DFT results

When tetragonal AuGaI4 [#82] is calculated with derived from G0W0 with the Bethe-Salpeter equation (from r2SCAN) and from G0W0 from r2SCAN, the binding energy of the first singlet exciton normalised by the minimum vertical G0W0 gap is 7.3 %.